Within DFT-r2SCAN, an O atom (bonded to 2 Ga and 1 Zn; 3.68 Å from the defect) at an O vacancy holding two H (charge +2; as one H on metal and a hydroxyl; the missing O was bonded to 2 In and 1 Ga; nearest metals Ga at 1.7 Å, In at 2.0 Å, In at 2.4 Å, Ga at 3.3 Å and Zn at 3.8 Å) in amorphous InGaZnO4 of low density (4.75 g/cm³) (remark: not checked against measurements; a learned potential made the glass; without the cell's charged background, about 0.2 eV higher per unit of positive charge; with the core hole its sign may differ) is found to have an initial-state oxygen 1s core-electron binding energy minus its mean value in the film without defects of 0.36 eV and a change in the atom's initial-state O 1s binding energy on introducing the defect of 0.20 eV.